Computed values

rhombohedral Ca$_{2}$Ti$_{3}$N$_{5}$ (R$\bar{3}$m, rhombohedral), double counting: following, bands: r2scan, kelvin: 600, wavelength: 5000 | r2SCAN+DMFT at 600 K with no U on the anions, paramagnetic, from the conductivity under 0.5 eV | plasma energy ħω_p from σ$_{1}$(ω) below 0.5 eV in dynamical mean-field theory: 2.72 eV